First-principles data

Q: What does LAK on r2SCAN geometries give for an In atom (neighbours O at 2.11, 2.12, 2.22, 2.24 and 2.29 Å; nearest metal Zn at 3.00 Å; 4.64 Å from the defect) at an O vacancy (charge +1; the missing O was bonded to 1 In, 1 Ga and 2 Zn; nearest metals Ga at 1.9 Å, Zn at 2.0 Å, Zn at 2.3 Å, In at 2.5 Å and Zn at 3.0 Å) in amorphous InGaZnO4 quenched at 3 K/ps (remark: a learned potential made the glass; this form is never the stable one in HSE06)?
A: The net s spin on the atom (in its PAW sphere) is 0.006 electrons, the net p spin on the atom (in its PAW sphere) is 0.004 electrons and the net d spin on the atom (in its PAW sphere) is 0.001 electrons.

Q: What does HSE06 on r2SCAN geometries give for a Ga atom (neighbours O at 1.81, 1.83, 1.83 and 1.89 Å; nearest metal Zn at 2.81 Å; 6.13 Å from the defect) at an O vacancy holding one H (charge 0; as H on metal; the missing O was bonded to 1 Ga and 2 Zn; nearest metals Zn at 1.5 Å, Zn at 2.1 Å, Ga at 2.7 Å, Ga at 3.0 Å and Ga at 3.4 Å) in amorphous Ga-Zn-O with Ga:Zn = 1:1 (remark: a learned potential made the glass; this form is never the stable one in HSE06)?
A: The net s spin on the atom (in its PAW sphere) is 0.004 electrons, the net p spin on the atom (in its PAW sphere) is 0.004 electrons and the net d spin on the atom (in its PAW sphere) is 0.001 electrons.

Q: What does LAK on r2SCAN geometries give for a Ga atom (neighbours O at 1.87, 1.90, 1.99 and 2.01 Å; nearest metal Ga at 2.75 Å; 2.1 Å from the defect) with the most spin in its sphere at interstitial H (charge 0; as a hydroxyl; nearest metals Ga at 2.1 Å, Ga at 2.5 Å, Ga at 2.6 Å, Ga at 3.0 Å and Ga at 3.0 Å) in glassy Ga2O3 (remark: a learned potential made the glass; it may ionize in a larger cell; this form is never the stable one in HSE06)?
A: The net s spin on the atom (in its PAW sphere) is 0.132 electrons, the net p spin on the atom (in its PAW sphere) is 0.101 electrons and the net d spin on the atom (in its PAW sphere) is 0.010 electrons.

Q: What does HSE06 on r2SCAN geometries give for a Zn atom (neighbours O at 1.87, 1.92, 2.16 and 2.20 Å; nearest metal Zn at 2.84 Å; 4.93 Å from the defect) at an O vacancy (charge +1; the missing O was bonded to 4 Zn; nearest metals Zn at 1.6 Å, Zn at 2.1 Å, Zn at 2.7 Å, Zn at 2.7 Å and Ga at 3.2 Å) in amorphous Ga-Zn oxide (Ga:Zn = 1:5) (remark: a learned potential made the glass; this form is never the stable one in HSE06)?
A: The net s spin on the atom (in its PAW sphere) is 0.002 electrons, the net p spin on the atom (in its PAW sphere) is 0.002 electrons and the net d spin on the atom (in its PAW sphere) is 0.001 electrons.

Q: What does DFT-r2SCAN give for a Ga atom (neighbours O at 1.83, 1.86, 1.89 and 1.98 Å; H at 2.11 Å; nearest metal Ga at 3.08 Å; 2.11 Å from the defect) at interstitial H (charge 0; as H on metal; nearest metals Ga at 2.1 Å, Ga at 2.5 Å, In at 2.5 Å, Ga at 2.6 Å and Ga at 3.1 Å) in amorphous In-Ga oxide (In:Ga = 1:2) (remark: a learned potential made the glass; this form is never the stable one in HSE06)?
A: The net s spin on the atom (in its PAW sphere) is -0.007 electrons, the net p spin on the atom (in its PAW sphere) is -0.004 electrons and the net d spin on the atom (in its PAW sphere) is 0.009 electrons.

Q: What does LAK on r2SCAN geometries give for an In atom (neighbours O at 2.06, 2.13, 2.18, 2.32 and 2.43 Å; nearest metal In at 3.18 Å; 6.34 Å from the defect) at an O vacancy (charge +1; the missing O was bonded to 1 In and 3 Zn; nearest metals Zn at 1.7 Å, In at 1.8 Å, Zn at 2.2 Å, Zn at 2.7 Å and In at 3.2 Å) in amorphous In-Zn oxide (In:Zn = 1:2) (remark: a learned potential made the glass; it may ionize in a larger cell; this form is never the stable one in HSE06)?
A: The net s spin on the atom (in its PAW sphere) is 0.002 electrons, the net p spin on the atom (in its PAW sphere) is 0.000 electrons and the net d spin on the atom (in its PAW sphere) is 0.000 electrons.

Q: What does DFT-r2SCAN give for an O atom (neighbours Zn at 1.93 Å (which has 4 O), In at 2.10 Å (5 O), In at 2.20 Å (6 O); 2.71 Å from the defect) at an O vacancy (charge +1; the missing O was bonded to 1 In, 1 Ga and 1 Zn; nearest metals In at 2.3 Å, Zn at 2.3 Å, Ga at 2.6 Å, Zn at 3.2 Å and Ga at 3.6 Å) in amorphous In-Ga-Zn oxide (In:Ga:Zn = 1:3:2) (remark: a learned potential made the glass; it may ionize in a larger cell; this form is never the stable one in HSE06)?
A: The net s spin on the atom (in its PAW sphere) is 0.007 electrons and the net p spin on the atom (in its PAW sphere) is 0.054 electrons.

Q: What does LAK on r2SCAN geometries give for an O atom (neighbours Ga at 1.84 Å (which has 4 O), In at 2.17 Å (5 O), In at 2.25 Å (5 O), In at 2.42 Å (5 O); 3.09 Å from the defect) at an O vacancy (charge +1; the missing O was bonded to 4 In; nearest metals In at 2.0 Å, In at 2.2 Å, In at 2.3 Å, In at 3.0 Å and Ga at 3.2 Å) in amorphous In-Ga oxide (In:Ga = 3:1) (remark: a learned potential made the glass; it may ionize in a larger cell; this form is never the stable one in HSE06)?
A: The net s spin on the atom (in its PAW sphere) is 0.009 electrons and the net p spin on the atom (in its PAW sphere) is 0.049 electrons.